Calculated properties

formula; space group; case; functional; remark; result
Mo(110) clean surface; -; reaction H2O → OH* + H* (dissociative adsorption), in-plane supercell area 1.12 nm²; transition-state theory on RPBE//r2SCAN+rVV10; r2SCAN+rVV10 missed its lab check on barriers; "log10 of the rate constant in s⁻¹ from the adsorbed state at 100 °C 7.3; log10 of the rate constant in s⁻¹ from the adsorbed state at 200 °C 8.3; log10 of the rate constant in s⁻¹ from the adsorbed state at 300 °C 9.0; log10 of the rate constant in s⁻¹ from the adsorbed state at 400 °C 9.4"
tantalum metal (Ta); Im-3m; C_i, P_CH4 = P_H2 = 1 bar, solid solution only, compounds not considered; RPBE on rescaled r2SCAN geometries; "the same calculation in r2SCAN missed its lab check on heats of solution; beyond the dilute limit, so only a formal value"; "base-10 logarithm of the solid solubility of carbon at 100 °C in atoms per matrix atom 5.7; base-10 logarithm of the solid solubility of carbon at 400 °C in atoms per matrix atom 5.6; base-10 logarithm of the solid solubility of carbon at 800 °C in atoms per matrix atom 5.9"